1. bilayer of Zr2PTe2: r2SCAN+rVV10 perpendicular interlayer spring constant per unit area (k⊥) 51.7 GPa/nm, interlayer shear stiffness 19.1 GPa/nm, interlayer distance between facing atomic planes 3.271 angstrom
2. film of hexagonal Hf(10-11) on orthorhombic As2SO6(001): r2SCAN+rVV10 d_min (film–substrate) 1.97 angstrom, interfacial dipole energy -1.05 eV